Within LAK on r2SCAN geometries, an O atom (neighbours Ga at 1.89 Å (which has 4 O), Zn at 1.95 Å (4 O), In at 2.18 Å (5 O), Zn at 2.21 Å (4 O); 2.48 Å from the defect) at an O vacancy holding one H (charge +1; as H on metal; the missing O was bonded to 1 Ga and 2 Zn; nearest metals Zn at 2.1 Å, Ga at 2.2 Å, Zn at 2.5 Å, Zn at 3.3 Å and Ga at 3.8 Å) in low-density a-InGaZnO$_4$ (ρ = 5.53 g/cm³) (remark: such values missed their lab check; a learned potential made the glass; includes a lasting rearrangement of the glass) is found to have a quadrupole coupling C_Q of ¹⁷O of 2.64 MHz and a field-gradient asymmetry η of 0.79.